## MgS [R3m], electrons
HSE06 + SOC results
thermopower at 600 K for a doping level of 1e+18 cm⁻³: -410 uV/K
thermopower at 600 K for a doping level of 1e+19 cm⁻³: -217 uV/K

## Ba3InB9O18 [P63/m], electrons
r2SCAN + SOC results
thermopower at 600 K for a doping level of 1e+21 cm⁻³: -21 uV/K

## NiGeS3 [#12], p-type conduction
HSE06 + SOC results
thermopower at 600 K for a doping level of 1e+18 cm⁻³: 671 uV/K
thermopower at 600 K for a doping level of 1e+19 cm⁻³: 473 uV/K
thermopower at 600 K for a doping level of 1e+20 cm⁻³: 277 uV/K

## SrAl12O19 [#194], n-type conduction
r2SCAN + SOC results
thermopower at 600 K for a doping level of 1e+18 cm⁻³: -482 uV/K
thermopower at 600 K for a doping level of 1e+19 cm⁻³: -287 uV/K
thermopower at 600 K for a doping level of 1e+20 cm⁻³: -116 uV/K

## Ta2NiS5 [#63], p-type conduction
r2SCAN + SOC results
remark: The undoped crystal's own electrons and holes change the coefficient by 10 μV/K or more up to 10²⁰ per cm³ at 300 K, up to 10²⁰ at 600 K and up to 10²¹ at 900 K, and the second set's often at heavier doping and lower temperature too. Those values, of which some even have their sign reversed, hang on the gap, and on giving electrons and holes the same relaxation time. r2SCAN usually makes a gap too narrow. HSE06 gives these bands a gap of 0.46 eV
thermopower at 600 K for a doping level of 1e+21 cm⁻³: 28 uV/K

## LiH2AsO4 [#33], p-type conduction
HSE06 + SOC results
remark: The holes are so heavy that they may hop rather than move in bands, which the calculation assumes
thermopower at 600 K for a doping level of 1e+18 cm⁻³: 858 uV/K
thermopower at 600 K for a doping level of 1e+19 cm⁻³: 660 uV/K
thermopower at 600 K for a doping level of 1e+20 cm⁻³: 461 uV/K
thermopower at 600 K for a doping level of 1e+21 cm⁻³: 262 uV/K

## BiSb3S6 [#11], n-type conduction
r2SCAN + SOC results
remark: The undoped crystal's own electrons and holes change the coefficient by 10 μV/K or more up to 10¹⁸ per cm³ at 900 K, and the second set's often at heavier doping and lower temperature too. Those values hang on the gap, and on giving electrons and holes the same relaxation time. r2SCAN usually makes a gap too narrow. HSE06 gives these bands a gap of 1.24 eV
thermopower at 600 K for a doping level of 1e+21 cm⁻³: -37 uV/K

## Sb4Se3 [R-3m], holes
HSE06 + SOC results
thermopower at 600 K for a doping level of 1e+21 cm⁻³: -2 uV/K

## 10H-SiC [#156], n-type conduction
HSE06 + SOC results
thermopower at 600 K for a doping level of 1e+18 cm⁻³: -592 uV/K
thermopower at 600 K for a doping level of 1e+19 cm⁻³: -394 uV/K
thermopower at 600 K for a doping level of 1e+20 cm⁻³: -204 uV/K
thermopower at 600 K for a doping level of 1e+21 cm⁻³: -55 uV/K

## PbBi4Te7 [#164], n-type conduction
HSE06 + SOC results
thermopower at 600 K for a doping level of 1e+18 cm⁻³: 4 uV/K

## BaCaAlF7 [P2/c], electrons
r2SCAN + SOC results
thermopower at 600 K for a doping level of 1e+18 cm⁻³: -503 uV/K
thermopower at 600 K for a doping level of 1e+19 cm⁻³: -307 uV/K
thermopower at 600 K for a doping level of 1e+20 cm⁻³: -130 uV/K

## TiMo2Se4S2 [P3m1], electrons
r2SCAN + SOC results
remark: The undoped crystal's own electrons and holes change the coefficient by 10 μV/K or more up to 10²¹ per cm³ at 300 K, up to 10²¹ at 600 K and up to 10²¹ at 900 K, and the second set's often at heavier doping and lower temperature too. Those values, of which some even have their sign reversed, hang on the overlap, and on giving electrons and holes the same relaxation time. r2SCAN can close a real gap. HSE06 gives these bands a gap of 0.05 eV
thermopower at 600 K for a doping level of 1e+18 cm⁻³: 3 uV/K
thermopower at 600 K for a doping level of 1e+19 cm⁻³: 2 uV/K
thermopower at 600 K for a doping level of 1e+20 cm⁻³: -9 uV/K

## CuNbS3 [Pnma], electrons
r2SCAN + SOC results
remark: The undoped crystal's own electrons and holes change the coefficient by 10 μV/K or more up to 10¹⁹ per cm³ at 600 K and up to 10²⁰ at 900 K, and the second set's often at heavier doping and lower temperature too. Those values, of which some even have their sign reversed, hang on the gap, and on giving electrons and holes the same relaxation time. r2SCAN usually makes a gap too narrow
thermopower at 600 K for a doping level of 1e+18 cm⁻³: -1 uV/K

## Sc2GeO5 [C2/c], electrons
HSE06 + SOC results
thermopower at 600 K for a doping level of 1e+21 cm⁻³: -55 uV/K

## half-Heusler VCoSn [F-43m], holes
HSE06 + SOC results
thermopower at 600 K for a doping level of 1e+18 cm⁻³: 848 uV/K
thermopower at 600 K for a doping level of 1e+19 cm⁻³: 649 uV/K
thermopower at 600 K for a doping level of 1e+20 cm⁻³: 452 uV/K
thermopower at 600 K for a doping level of 1e+21 cm⁻³: 261 uV/K

## LaY3(BO3)4 [#155], n-type conduction
HSE06 + SOC results
thermopower at 600 K for a doping level of 1e+18 cm⁻³: -506 uV/K
thermopower at 600 K for a doping level of 1e+19 cm⁻³: -310 uV/K
thermopower at 600 K for a doping level of 1e+20 cm⁻³: -135 uV/K
thermopower at 600 K for a doping level of 1e+21 cm⁻³: -75 uV/K